Formula; System; Theory; Remark; Bader charge of F (ground state) [e]; Bader charge of F (with the core hole, counting its charge) [e]
fluorinated monoclinic HfO2(-111), with 18.3 F per nm²; "surface F atom (bonded to Hf; 0.5 Å below the adsorbate-free surface's top heavy atom) beside intact adsorbed AsH3, coverage 0.76 per nm²"; r2SCAN on r2SCAN+rVV10 geometries; "the surface is metastable, as it has a lower form; a bond of the surface opens"; -0.68; 0.04